Computed values

Crystal; Space group; Method; Lattice constant a [Å]; Lattice constant b [Å]; Lattice constant c [Å]
S4 Sn1 Ti1; #74; DFT (PBE); 6.971; 7.444; 10.38